Computed values

Task: estimate the WC result for AlGa3P4 [P-43m] (+2.4% biaxial strain in the (001) plane, other dimensions held).
Answer: harmonic mean of the directional hole effective masses 0.218 mₑ

Task: estimate the LAK result for Pb5SeTe4 [R-3m] (uniaxial [11-20] strain of -3%) (remark: doubtful).
Answer: harmonic mean of the directional hole effective masses 0.115 mₑ

Q: What does GGA-PBEsol give for TaNbO5 [C2/m] (-3.6% uniaxial strain along [010])?
A: The harmonic mean of the directional hole effective masses is 1.770 mₑ, the E_strain is 21.82 meV per atom and the applied uniaxial stress (σ > 0 for tension) is -10.29 GPa.

Task: estimate the GGA-PBEsol result for ZrSnGeSi3N8 [R3m] (+1.2% uniaxial strain along [0001]).
Answer: harmonic mean of the directional hole effective masses 0.425 mₑ, E_strain 1.435 meV per atom and applied uniaxial stress (σ > 0 for tension) 3.803 GPa

Task: estimate the GGA-PBEsol result for InScO3 [P3m1] (remark: doubtful).
Answer: harmonic mean of the directional hole effective masses 1.267 mₑ

Q: What does LDA give for Ge4N4OS [Cm] ((001) biaxial strain, ε = -1%)?
A: The harmonic mean of the directional hole effective masses is 2.224 mₑ, the E_strain is 2.039 meV per atom and the mean in-plane normal stress in the tension-positive convention is -2.067 GPa.

Q: What does GGA-PBEsol give for InGa2AlO6 [R3] (uniaxial [1-100] strain of +0.5%) (remark: doubtful)?
A: The harmonic mean of the directional hole effective masses is 1.623 mₑ.

Q: What does GGA-PBEsol give for W3MoO12 [I4mm] (-2.4% strain along [110], no Poisson relaxation) (remark: doubtful)?
A: The harmonic mean of the directional hole effective masses is 1.600 mₑ.

Q: What does r2SCAN+D3(BJ) give for CsBe2BO3F2 [R32] (remark: doubtful)?
A: The harmonic mean of the directional hole effective masses is 2.585 mₑ.

Task: estimate the GGA-PBE result for GeSiO4 [Fmmm] (remark: doubtful).
Answer: harmonic mean of the directional hole effective masses 1.687 mₑ

Task: estimate the PW91 result for Ga3AlP3As [R3m].
Answer: harmonic mean of the directional hole effective masses 0.232 mₑ

Task: estimate the revTPSS result for BaMgTi2O6 [Pmm2] (remark: doubtful).
Answer: harmonic mean of the directional hole effective masses 1.553 mₑ

Q: What does GGA-PBEsol give for a sheet of ZrSn2S3Se3 (on the lattice of TiSn2S3Se3) (remark: doubtful: the gap is so narrow that the bands may be inverted)?
A: The harmonic mean of the directional hole effective masses is 0.187 mₑ.

Task: estimate the PBE+D3 result for Sr3PCl3 [Pm-3m].
Answer: harmonic mean of the directional hole effective masses 0.405 mₑ

As measured, PbS (Fm-3m) has a hole mass of 0.1 m_e (halite, density-of-states).
Task: estimate the GGA-PBE result for rocksalt PbS.
Answer: harmonic mean of the directional hole effective masses 0.149 mₑ

Q: What does LDA give for Rb2AgSb [Cmcm] ((100) biaxial strain, ε = -0.8%) (remark: doubtful)?
A: The harmonic mean of the directional hole effective masses is 2.333 mₑ.

Q: What does vdW-DF-C09 give for Sn2GeSiO8 [Pmmm] (uniaxial [100] strain of +0.8%)?
A: The harmonic mean of the directional hole effective masses is 1.625 mₑ.

Q: What does GGA-PBE give for BeSc2P2S [P-6m2]?
A: The harmonic mean of the directional hole effective masses is 0.397 mₑ.

Task: estimate the r²SCAN result for Sn3Si3N8 [Pm] (+2.4% biaxial strain in the (010) plane) (remark: doubtful).
Answer: harmonic mean of the directional hole effective masses 1.850 mₑ

Task: estimate the GGA-PBEsol result for a 2D sheet of ScSbSe3.
Answer: harmonic mean of the directional hole effective masses 0.388 mₑ

Q: What does r²SCAN give for CsRbPtI6 [F-43m] ((111) biaxial strain, ε_∥ = -2.4%, ε_⊥ = 0) (remark: doubtful)?
A: The harmonic mean of the directional hole effective masses is 0.795 mₑ.

Q: What does r²SCAN give for ferruccite (NaBF4) [Cmcm] (+3.6% shear strain between [010] and [001]) (remark: doubtful)?
A: The harmonic mean of the directional hole effective masses is 6.111 mₑ.

Task: estimate the LDA result for Al2B3N4P [Cm] (remark: doubtful: the gap is so narrow that the bands may be inverted).
Answer: harmonic mean of the directional hole effective masses 0.438 mₑ

Task: estimate the rSCAN result for InGaAlAs3 [P3m1].
Answer: harmonic mean of the directional hole effective masses 0.142 mₑ

Task: estimate the WC result for Mg3ZnO4 [Cmmm] (uniaxial [010] strain of -2.4%) (remark: doubtful).
Answer: harmonic mean of the directional hole effective masses 1.291 mₑ

Q: What does GGA-PBEsol give for GaAlN2 [P3m1] ((0001) biaxial strain, ε = -1%)?
A: The harmonic mean of the directional hole effective masses is 0.664 mₑ, the E_strain is 3.199 meV per atom and the mean in-plane normal stress in the tension-positive convention is -4.615 GPa.

Task: estimate the PBE+D3(BJ) result for a 2D sheet of In8Te2Se5S (ΔL/L_0 = +3% along the in-plane direction orthogonal to a shortest lattice vector, other dimensions clamped).
Answer: harmonic mean of the directional hole effective masses 3.970 mₑ

Experiment gives InP (F-43m) a hole mass of 0.56 m_e (300 K).
Q: What does GGA-PBE give for ZB InP?
A: The harmonic mean of the directional hole effective masses is 0.133 mₑ.

Q: What does GGA-PBEsol give for Na2Si2Se5 [Cmcm] ((100) biaxial strain, ε_∥ = -2.25%, ε_⊥ = 0)?
A: The harmonic mean of the directional hole effective masses is 0.729 mₑ, the E_strain is 4.374 meV per atom and the mean in-plane normal stress in the tension-positive convention is -1.032 GPa.

Q: What does GGA-PBE give for Ba3ZrTi2O9 [Amm2] ((100) biaxial strain, ε_∥ = +3%, ε_⊥ = 0)?
A: The harmonic mean of the directional hole effective masses is 1.528 mₑ and the mean in-plane normal stress in the tension-positive convention is 5.385 GPa.

Q: What does r2SCAN+D3(BJ) give for paraelectric SbSI (uniaxial [010] strain of +1.2%) (remark: doubtful)?
A: The harmonic mean of the directional hole effective masses is 0.575 mₑ.

Q: What does PBE+SOC give for a 2D sheet of GeS (remark: doubtful: it relaxed to a cell whose proportions differ from the given one's by over 8%)?
A: The harmonic mean of the directional hole effective masses is 0.371 mₑ.